crystal	symmetry	theory	remark	result
L21 MnFe2Ge	-	DFT-r2SCAN	metallic, and in good metals electrons carry most of the heat	B/G 2.14; longitudinal elastic wave velocity (v_l) 5.15 km/s; transverse speed of sound 2.76 km/s; v_m 3.08 km/s; θ_Debye 400 K; minimum lattice thermal conductivity κ_min 1.1 W/(m·K)
NiAgAu	P4/nmm	DFT-r2SCAN	-	400–700 nm absorption cross section per volume of a sphere in water in the small-particle limit 22 μm²/μm³; 700–1350 nm absorption cross section per volume of a sphere in water in the small-particle limit 3.6 μm²/μm³
Hf2MnBa3O9	P-3m1, #164	DFT-HSE06	-	computed bandgap energy 3.56 eV
Ga6VTi5	Immm, #71	DFT-r2SCAN	-	ρλ figure of merit along the worst transport axis 25.6 ×10⁻¹⁶ Ω m²
InScCsCl6	P312, #149	r2SCAN+rVV10	-	total magnetic moment per atom 0.00 μB per atom
C10H6CuN6O8	P-1, #2	r2SCAN+rVV10	-	24 component of the elastic stiffness tensor in Voigt notation -6.5 GPa; 25 component of the elastic stiffness tensor in Voigt notation -4.6 GPa; 26 component of the elastic stiffness tensor in Voigt notation -4.2 GPa; 34 component of the elastic stiffness tensor in Voigt notation -7.1 GPa; 35 component of the elastic stiffness tensor in Voigt notation 16.6 GPa; 36 component of the elastic stiffness tensor in Voigt notation 5.2 GPa
BaAu4Sb4	P42/n	r2SCAN+rVV10	-	N(E_F) with SOC 0.29 per eV per atom
Mg3RhAu2Ga3	P-62m	DFT-r2SCAN	-	formation enthalpy -0.53 eV per atom
ScSbO3	R3m	DFT-r2SCAN	-	d_NN(Sb–O) 2.00 Å; d_NN(Sc–O) 2.03 Å
Cu3ZnV4O14	P1	DFT-r2SCAN	-	electron effective mass m* 3.50 m₀
Hg2AgTl2Br8	C2/m, #12	r2SCAN+rVV10	-	N(E_F) with SOC 0.14 per eV per atom
KZnPuS3	Cmcm	DFT-HSE06	-	computed smallest direct gap 2.36 eV